DFT results

[GGA-PBEsol] Mg3Te2S (Cc), +1.5% biaxial strain in the (001) plane: energy relative to the unstrained structure = 2.949 meV per atom, mean in-plane stress (negative in compression) = 1.067 GPa